RuAl(110)/Pca2_1-Hf0.5Zr0.5O2(001)/RuAl(110) heterostructure under short-circuit boundary conditions, 8 cation planes thick, ordered alloy, CsCl-type RuAl strained to fit the film, abrupt single-domain model, polarization counted from cubic fluorite, with 1/2 H added for each outermost cation at its top interface, polarized toward the top interface, at the interface that the polarization points away from; r²SCAN+rVV10 (remark: not checked against measurements); N_contacts/A for Zr(film)–Al(electrode) 2.5 per nm²; shortest Zr(film)–Al(electrode) distance 2.97 Å; interatomic distance averaged over Zr(film)···Al(electrode) contacts 2.99 Å; N_contacts/A for Hf(film)–Al(electrode) 5.0 per nm²; shortest Hf(film)–Al(electrode) distance 3.08 Å; interatomic distance averaged over Hf(film)···Al(electrode) contacts 3.24 Å